First-principles data

organosilicate glass (SiCOH) with one methyl group to each Si (modelled as Si22C22O33H66), reaction Si-CH3 + NH3 → Si-NH2 + CH4 of one molecule with one Si-CH3 bond, at one 1.84 Å bond picked for a low product, with the attacked Si bonded to 3 O and 1 C, and the leaving C to 3 H and 1 Si at angles of 110°, 112° and 112° to the bond, at the transition state
functional: r²SCAN+rVV10
remark: the glass is a bond-switching model
imaginary vibrational frequency with the remaining glass atoms frozen: 1237 cm-1
Si···C separation of the attacked centre and the leaving atom: 2.32 Å
d(Si–N) between the attacked atom and the N from the molecule: 1.83 Å
r(N_mol···H_transferred): 1.19 Å
leaving C–transferred H separation: 1.53 Å

amorphous phase of SiO₂, reaction Si-O + HCl → Si-Cl + H-O of one molecule with one Si-O bond, at one 1.63 Å bond picked for a low product, with the attacked Si bonded to 4 O, and the leaving O to 2 Si at an angle of 143° to the bond, at the transition state
functional: r²SCAN+rVV10
remark: a learned potential made the glass
imaginary vibrational frequency with the remaining glass atoms frozen: 206 cm-1
Si···O separation of the attacked centre and the leaving atom: 1.82 Å
d(Si–Cl) between the attacked atom and the Cl from the molecule: 2.65 Å
r(Cl_mol···H_transferred): 1.64 Å
leaving O–transferred H separation: 1.12 Å

organosilicate glass (SiCOH) with CH2 as a quarter of its bridges (modelled as Si32C16O48H32), reaction Si-O + H2 → Si-H + H-O of one molecule with one Si-O bond, at one 1.62 Å bond picked as typical, with the attacked Si bonded to 3 O and 1 C, and the leaving O to 2 Si at an angle of 138° to the bond, at the transition state
functional: r²SCAN+rVV10
remark: the glass is a bond-switching model
imaginary vibrational frequency with the remaining glass atoms frozen: 1012 cm-1
Si···O separation of the attacked centre and the leaving atom: 1.82 Å
Si···H separation of the attacked centre and the guest molecule's attacking atom: 1.66 Å
r(attacking H···transferred H): 1.15 Å
leaving O–transferred H separation: 1.12 Å

amorphous phase of Si₂N₂O, reaction Si-N + NH3 → Si-NH2 + H-N of one molecule with one Si-N bond, transition structure for attack on a 1.79 Å bond picked for a low-energy TS, target Si 4-fold coordinated by N, leaving N 3-fold by Si at 93° and 156° to the bond
functional: r²SCAN+rVV10
remark: a learned potential made the glass
imaginary vibrational frequency with the remaining glass atoms frozen: 378 cm-1
Si···N separation of the attacked centre and the leaving atom: 2.68 Å
d(Si–N) between the attacked atom and the N from the molecule: 1.82 Å
r(N_mol···H_transferred): 1.16 Å
leaving N–transferred H separation: 1.41 Å

hydrogenated amorphous silicon carbonitride (SiCN:H) with 39% H (modelled as Si36N22C28H54), reaction Si-H + HBr → Si-Br + H2 of one molecule with one Si-H bond, at one 1.49 Å bond picked for a low product, with the attacked Si bonded to 1 H and 3 N, and the leaving H to 1 Si, at the transition state
functional: r²SCAN+rVV10
remark: the glass is a bond-switching model; other bonds change too
imaginary vibrational frequency with the remaining glass atoms frozen: 280 cm-1
Si···H separation of the attacked centre and the leaving atom: 2.32 Å
d(Si–Br) between the attacked atom and the Br from the molecule: 3.92 Å
r(Br_mol···H_transferred): 2.19 Å
d(H_leaving–H_transferred): 0.77 Å

amorphous phase of ZrO₂, reaction Zr-O + H2O → Zr-OH + H-O of one molecule with one Zr-O bond, for one 2.05 Å Zr–O linkage taken as typical, its attacked Zr having 7 bonds to O and its outgoing O bridging 3 Zr at 98° and 140° to the linkage, computed at the transition state
functional: r²SCAN+rVV10
remark: a learned potential made the glass; other bonds change too; the attacked bond doesn't fully break
imaginary vibrational frequency with the remaining glass atoms frozen: 358 cm-1
Zr···O separation of the attacked centre and the leaving atom: 2.16 Å
d(Zr–O) between the attacked atom and the O from the molecule: 2.33 Å
r(O_mol···H_transferred): 1.00 Å
leaving O–transferred H separation: 1.57 Å

a-Si:H with C_H = 10 at.% (simulation cell: H₁₂Si₁₀₈), reaction Si-H + HF → Si-F + H2 of one molecule with one Si-H bond, at one 1.49 Å bond picked for a low transition state, with the attacked Si bonded to H at 1.49, H at 1.49, Si at 2.30 and Si at 2.30 Å, and the leaving H to Si at 1.49 Å, the 1st of 2 such, at the transition state
functional: r²SCAN+rVV10
remark: a learned potential made the glass; other bonds change too; the highest of 2 saddles
imaginary vibrational frequency with the remaining glass atoms frozen: 157 cm-1
Si···H separation of the attacked centre and the leaving atom: 1.64 Å
d(Si–F) between the attacked atom and the F from the molecule: 2.74 Å
r(F_mol···H_transferred): 1.27 Å
d(H_leaving–H_transferred): 0.92 Å

amorphous SiOCN network in which 11% of the atoms are hydrogen (simulation cell Si₄₀O₄₀N₁₈C₁₀H₁₄), reaction Si-N + H2 → Si-H + H-N of one molecule with one Si-N bond, at one 1.75 Å bond picked for a low product, with the attacked Si bonded to 2 O and 2 N, and the leaving N to 3 Si at angles of 125° and 126° to the bond, at the transition state
functional: r²SCAN+rVV10
remark: the glass is a bond-switching model
imaginary vibrational frequency with the remaining glass atoms frozen: 1107 cm-1
Si···N separation of the attacked centre and the leaving atom: 1.93 Å
Si···H separation of the attacked centre and the guest molecule's attacking atom: 1.73 Å
r(attacking H···transferred H): 1.18 Å
leaving N–transferred H separation: 1.21 Å

BPSG oxide with atomic ratios B/Si = 3/14 and P/Si = 2/14 (simulation cell Si₂₈B₆P₄O₇₅), reaction B-O + HCl → B-Cl + H-O of one molecule with one B-O bond, at one 1.37 Å bond picked for a low transition state, with the attacked B bonded to 3 O, and the leaving O to 1 B and 1 Si at an angle of 127° to the bond, at the transition state
functional: r²SCAN+rVV10
remark: the glass is a bond-switching model; the attacked bond doesn't fully break
imaginary vibrational frequency with the remaining glass atoms frozen: 625 cm-1
B···O separation of the attacked centre and the leaving atom: 1.52 Å
d(B–Cl) between the attacked atom and the Cl from the molecule: 2.31 Å
r(Cl_mol···H_transferred): 1.64 Å
leaving O–transferred H separation: 1.13 Å

Si-rich a-SiN:H with 13 at.% H (Si₅₂N₅₆H₁₆ model), reaction Si-Si + H2O → Si-OH + H-Si of one molecule with one Si-Si bond, at one 2.37 Å bond picked for a low product, with the attacked Si bonded to 3 N and 1 Si, and the leaving Si to 3 N and 1 Si at angles of 98°, 98° and 117° to the bond, at the transition state
functional: r²SCAN+rVV10
remark: the glass is a bond-switching model
imaginary vibrational frequency with the remaining glass atoms frozen: 1453 cm-1
Si–Si distance between the attacked center and the leaving atom: 2.73 Å
d(Si–O) between the attacked atom and the O from the molecule: 1.82 Å
r(O_mol···H_transferred): 1.30 Å
leaving Si–transferred H separation: 2.38 Å

organosilica glass (SiCOH) with Si:CH3 = 3:1 (model composition Si₃₀C₁₀O₅₅H₃₀), reaction Si-O + HF → Si-F + H-O of one molecule with one Si-O bond, at one 1.63 Å bond picked for a low product, with the attacked Si bonded to 3 O and 1 C, and the leaving O to 2 Si at an angle of 151° to the bond, at the transition state
functional: r²SCAN+rVV10
remark: the glass is a bond-switching model
imaginary vibrational frequency with the remaining glass atoms frozen: 324 cm-1
Si···O separation of the attacked centre and the leaving atom: 1.81 Å
d(Si–F) between the attacked atom and the F from the molecule: 1.98 Å
r(F_mol···H_transferred): 1.27 Å
leaving O–transferred H separation: 1.11 Å

PSG with a cation fraction P/(P + Si) of 1/9 (model Si₃₂P₄O₇₄), reaction Si-O + HF → Si-F + H-O of one molecule with one Si-O bond, at the top of the reaction barrier for one typical 1.62 Å bond, first shell of attacked Si: 4 O, of departing O: 2 Si, starting angle at O 148°
functional: r²SCAN+rVV10
remark: the glass is a bond-switching model
imaginary vibrational frequency with the remaining glass atoms frozen: 259 cm-1
Si···O separation of the attacked centre and the leaving atom: 1.82 Å
d(Si–F) between the attacked atom and the F from the molecule: 1.91 Å
r(F_mol···H_transferred): 1.30 Å
leaving O–transferred H separation: 1.09 Å

Si₂₇C₁₈O₄₅H₅₄ supercell representing low-k OSG (SiCOH) with 2 terminal methyls per 3 Si, reaction Si-CH3 + H2S → Si-SH + CH4 of one molecule with one Si-CH3 bond, one representative 1.85 Å Si–C bond, first shell of attacked Si: 3 O + 1 C, of leaving C: 3 H + 1 Si at 108°, 112° and 113° from the bond, values at the reaction saddle point
functional: r²SCAN+rVV10
remark: the glass is a bond-switching model
imaginary vibrational frequency with the remaining glass atoms frozen: 377 cm-1
Si···C separation of the attacked centre and the leaving atom: 2.21 Å
d(Si–S) between the attacked atom and the S from the molecule: 2.63 Å
r(S_mol···H_transferred): 1.91 Å
leaving C–transferred H separation: 1.22 Å

hydrogenated amorphous silicon carbide (SiC:H) with 42% H (modelled as Si40C44H60), reaction Si-CH3 + HCl → Si-Cl + CH4 of one molecule with one Si-CH3 bond, at one 1.89 Å bond picked as typical, with the attacked Si bonded to 3 C and 1 Si, and the leaving C to 3 H and 1 Si at angles of 107°, 107° and 119° to the bond, at the transition state
functional: r²SCAN+rVV10
remark: the glass is a bond-switching model; the highest of 2 saddles
imaginary vibrational frequency with the remaining glass atoms frozen: 42 cm-1
Si···C separation of the attacked centre and the leaving atom: 2.40 Å
d(Si–Cl) between the attacked atom and the Cl from the molecule: 3.09 Å
r(Cl_mol···H_transferred): 2.29 Å
leaving C–transferred H separation: 1.12 Å

amorphous SiBCN with 8% H (modelled as Si28B24N54C8H10), reaction Si-N + NH3 → Si-NH2 + H-N of one molecule with one Si-N bond, at one 1.71 Å bond picked for a low transition state, with the attacked Si bonded to 2 N and 1 C, and the leaving N to 3 Si at angles of 112° and 114° to the bond, at the transition state
functional: r²SCAN+rVV10
remark: the glass is a bond-switching model; the attacked bond doesn't fully break
imaginary vibrational frequency with the remaining glass atoms frozen: 1414 cm-1
Si···N separation of the attacked centre and the leaving atom: 1.86 Å
d(Si–N) between the attacked atom and the N from the molecule: 1.81 Å
r(N_mol···H_transferred): 1.39 Å
leaving N–transferred H separation: 1.29 Å

OH-containing amorphous SiO₂ (OH/Si molar ratio 1/6, cell composition Si₃₆O₇₅H₆), reaction Si-OH + HCl → Si-Cl + H2O of one molecule with one Si-OH bond, at one 1.62 Å bond picked as typical, with the attacked Si bonded to 4 O, and the leaving O to 1 H and 1 Si at an angle of 114° to the bond, at the transition state
functional: r²SCAN+rVV10
remark: the glass is a bond-switching model; the highest of 2 saddles
imaginary vibrational frequency with the remaining glass atoms frozen: 137 cm-1
Si···O separation of the attacked centre and the leaving atom: 2.37 Å
d(Si–Cl) between the attacked atom and the Cl from the molecule: 2.11 Å
r(Cl_mol···H_transferred): 2.34 Å
leaving O–transferred H separation: 0.97 Å